Computed values

r²SCAN ΔSCF on r²SCAN+rVV10 geometries predicts that an N atom (in C12H33HfN4; bonded to 2 C and Hf; one of 3 alike) of reacted Hf(NEtMe)4 (turned into C12H33HfN4 (with H from the slab, on O)) on (0001)-oriented β-Si3N4 with surface concentrations of 6.0 × 10¹⁴ OH/cm² and 6.0 × 10¹⁴ NH/cm² (adsorbed at an areal density of 0.67/nm²) (remark: not checked against measurements; the surface is metastable, as it has a lower form; other products may be lower) has a N 1s CLS (reference: N bound to 2 C and 1 Hf in gas-phase TEMAHf) of 0.37 eV, a N 1s BE shift due to initial-state effects, relative to N coordinated by 2 C and Hf in gas-phase TEMAH of 1.21 eV and a final-state contribution to the N 1s core-level shift relative to N bonded to 2 C and Hf in gas-phase Hf(NEtMe)4 of -0.84 eV.
r²SCAN+rVV10//rev-vdW-DF2 predicts that the reaction SiH2Cl2* → SiH2Cl* + Cl* on Si-terminated PtSi(011) (axes b < a < c) precovered with 3.8 CH3 per nm² (1.58 nm² cell) (remark: the same calculation in rev-vdW-DF2 missed its lab check on clean surfaces' barriers) has an activation energy (E_a) relative to the adsorbed reactant state of 0.42 eV, an E_a,rev (from separately adsorbed products) of 2.06 eV, a transition-state level on the energy profile, with the gas-phase reactant as zero of -0.04 eV and a change in transition-state energy from the clean surface, with both energies relative to the gas of -0.05 eV.
r2SCAN gives B_Mg-B_Mg in magnesium oxide (MgO) in No. 225 (charge +2, Ci symmetry, local vibrational mode: the 6th highest of 8, mostly of atoms other than the defect's B and B) (remark: its lab check passed, but had no case like this) an isotopic shift of the harmonic frequency on replacing both ¹¹B atoms of the defect with ¹⁰B of 2.8 cm⁻¹.
PBEsol on r²SCAN+rVV10 geometries gives the TiN/o-ZrO2/TiN stack in short circuit ((001)-oriented Pca2_1 film, Ti-terminated (111) electrodes) (8 cation planes thick, rock-salt TiN strained to fit the film, abrupt single-domain model, polarization counted from cubic fluorite, with 1/2 O removed for each outermost cation at its top interface, at the top electrode) (remark: the same calculation in r2SCAN+rVV10 missed its lab check; a band edge is near the Fermi level in r2SCAN+rVV10, so carriers may spill into the film; electrons in the film probably pin an interface's barrier; includes any change in the interface's bonding) a switching-induced shift of the electron injection barrier (P away from minus toward the electrode) of 0.45 eV.
r²SCAN molecular dynamics predicts that one impact of a neutral 50 eV Ar atom on clean Si0.5Ge0.5(100)-p(2×2) surface with buckled dimers (incident at 30° from the normal, on a line that passes 1.60 Å from Ge 1.5 Å below the top and 0.75 Å from Ge 2.9 Å below the top, slab at 0 K) (remark: not checked against measurements; one trajectory, not a mean) has a number of slab bonds that remain broken of 0.00.
r²SCAN+rVV10 gives an Rh_6 cluster adsorbed on the α-cristobalite SiO2(101) surface at a coverage of 4.9 single silanols/nm² (lowest-energy isomer identified, without surface reaction) (remark: this method missed its lab check; may include a change of the surface itself; the intact adatom is only metastable; rests on an intact structure that is metastable against reacting with the surface) an energy to remove one atom from the cluster as an isolated adatom of 2.94 eV.
r2SCAN predicts that an extra Ar atom in amorphous TaN (in one cell, at the most stable site, with nearby atoms N 2.54, Ta 2.62, N 2.71, Ta 2.77, N 2.79, N 2.80, Ta 2.85, N 2.91, Ta 3.34 Å away) (remark: a most stable site has a host atom moved to another place, and a lower one may have been missed; a learned potential made the glass) has a wavenumber of the lowest of three localised argon modes in a rigid host of 184 cm⁻¹, a frozen-host Ar vibrational frequency ν_2 (second of three in ascending order) of 195 cm⁻¹ and a ν_max of the three Ar modes (host fixed) of 254 cm⁻¹.
r²SCAN+rVV10 predicts that the band of the antisymmetric Si-C stretch of CH3 bonded to Si (mixed with the rock of CH3 bonded to Si; 2 modes per cell) at the reacting site before the step SiMe3* → SiMe2* + Me* (earlier: SiMe3(NMe2) dissociates at its bond to NMe2) on adsorbate-free Al(111) (computational cell 1.1 nm² in area) (remark: such values missed their lab check in r2SCAN+rVV10) has an ω_harm (intensity-weighted mean) of 675 cm⁻¹.